Crystal	Space group	Method	Shear modulus G [GPa]	Elastic modulus (E) [GPa]	Poisson coefficient	D_calc [g/cm3]	Bulk modulus under hydrostatic loading [GPa]	Elastic anisotropy (universal index)	measured
monoclinic C11H8N2S	P21, No. 4	r²SCAN+rVV10	4.2	11.2	0.33	1.49	10.7	1.8	-
triclinic C10H12O3N2	P1, No. 1	r²SCAN+rVV10	7.7	19.0	0.24	1.31	10.8	1.5	-
tetragonal Ga4 Mn5 V1	P4/mmm, No. 123	DFT-r2SCAN	43.0	110	0.28	7.03	82.7	2.1	-
triclinic Li8 O6 Ta1	P-1, No. 2	DFT-r2SCAN	64.9	162	0.25	4.27	106	0.55	-
PbMo6Se8 Chevrel phase	-	DFT-r2SCAN	23.0	61.6	0.34	7.25	60.8	1.6	Pb0.5Mo3Se4 (alloy, rhombohedral, R-3): density 7.42 g/cm³ (directly measured density)
C8H24Cl2N2O	C2/c	r²SCAN+rVV10	5.0	13.4	0.35	1.26	13.9	5.0	-
orthorhombic Ca2 Ga1 Ru2	Immm, No. 71	DFT-r2SCAN	39.7	104	0.30	5.64	81.4	0.60	-
Y3Mg3CuAuGa	P-6	DFT-r2SCAN	33.0	85.2	0.29	5.56	68.0	1.7	-